We ran MACE-MPA-0 (machine-learned potential) on tetragonal Al1 Mg2 Na1 Te4 (I-42m) and found that its volume is 34.8 Å³/atom.

When Pt3Ni3Cd2 (Pmmm) (spins ferromagnetic) is calculated with BLYP, the density of states within about 0.2 eV of the Fermi level is 0.906 states/eV per atom, the spin polarisation near the Fermi level is -32.71 % and the largest spin moment on one atom is 0.498 μB.